Simulation summary

r2SCAN run on ZrSiO4 in I41/amd, Pt substituting for Zr, 1 in 6 finished: a = 6.588 Å, c lattice constant = 6.032 Å, average distance from the dopant site to its 8 nearest neighbors = 2.267 Å, atomic volume change ΔΩ/Ω0 = -0.371 %
PBEsol run on GeSi4C2 in Cm, Sn substituting for Si (site 5 of 8), 1 in 24 finished: energy of substitution = 1.43 eV
HSE06 run on ScAl5N6 in P3m1, neutral N interstitial, 48-atom cell, from the pure elements finished: ΔEf = 3.69 eV
PET-OMat-S+D3(BJ) (machine-learned potential) run on tetragonal NaSe2 in I-42d, Mg replacing Na (Mg_Na) (site 1 of 2), on 1 of 16 sublattice sites finished: energy of substitution = -0.37 eV
PBEsol run on CaNi4Si2 in I4/mcm finished: lowest zone-center optical phonon frequency (negative if imaginary) = -25.92 cm⁻¹
r2SCAN run on trigonal Bi2AgPt in P-3m1, Mg replacing Bi (Mg_Bi), on 1 of 18 sublattice sites finished: a = 4.437 Å, c lattice constant = 5.704 Å, average distance from the dopant site to its 6 nearest neighbors = 2.859 Å, atomic volume change ΔΩ/Ω0 = -1.014 %
rVV10 run on triclinic ordered Al0.5Ga1.5Te5 in P1 (remark: doubtful: it relaxed to a cell whose proportions differ from the given one's by over 8%) finished: formation energy per atom = -0.23 eV/atom
r2SCAN run on ZrTiGe2O8 in Cm, neutral Ti-on-Ge antisite (5-fold site), 36-atom cell, from the pure elements (remark: doubtful: it includes the strain energy of another functional's geometry) finished: ΔEf = -5.07 eV